Simulation summary

formula & symmetry & system & functional & remark & E$_a$(N$_2$(g) dissociative adsorption, RPBE) [eV] \\
\hline
Y6NiGa3Ge2 & P21/m & (001) surface & RPBE & on (001), with the saddle 0.62 eV below the gas & 0.00 \\